With r2SCAN+rVV10 with HSE06 band edges, we obtain for Hg vacancy in MgHg2CdTe4 (I-42m) (in the growth that favours it most) a ΔE$_{f}$(q = +4) with the Fermi energy at the VBM of 2.12 eV, a ΔE$_{f}$(q = +3) with the Fermi energy at the VBM of 1.77 eV, a ΔE$_{f}$(q = +2) with the Fermi energy at the VBM of 1.61 eV, a ΔE$_{f}$(q = +1) with the Fermi energy at the VBM of 2.59 eV, a ΔE$_{f}$(q = 0) with the Fermi energy at the VBM of 1.63 eV and a ΔE$_{f}$(q = -2) with the Fermi energy at the VBM of 2.42 eV.
Calculations on a C vacancy (VC) in 10H-carborundum (P3m1) (1a (0, 0, 0.48), allowed μ$_{i}$ giving the lowest defect ΔH$_{f}$) with r2SCAN with HSE06 band edges yield a ΔE$_{f}$(q = +2) with the Fermi energy at the VBM of 0.50 eV, a ΔE$_{f}$(q = +1) with the Fermi energy at the VBM of 2.18 eV, a ΔE$_{f}$(q = 0) with the Fermi energy at the VBM of 4.20 eV, a ΔE$_{f}$(q = -1) with the Fermi energy at the VBM of 6.98 eV and a ΔE$_{f}$(q = -2) with the Fermi energy at the VBM of 9.85 eV.
Calculations on P on Si's site in Na2MgSi5O12 (P2/c) (site 4g at 0.2 0.34 0.46, in the growth that favours it most) with r2SCAN with HSE06 band edges yield a ΔE$_{f}$(q = +1) with the Fermi energy at the VBM of -2.72 eV, a ΔE$_{f}$(q = 0) with the Fermi energy at the VBM of 3.43 eV and a ΔE$_{f}$(q = -1) with the Fermi energy at the VBM of 8.56 eV.
Calculations on a Ti vacancy (VTi) in Ti$_{3}$GeO$_{8}$ (C222) (4k site at (0.25, 0.25, 0.75), growth conditions most favorable to the defect) with r2SCAN with HSE06 band edges yield a ΔE$_{f}$(q = -4) with the Fermi energy at the VBM of 13.08 eV.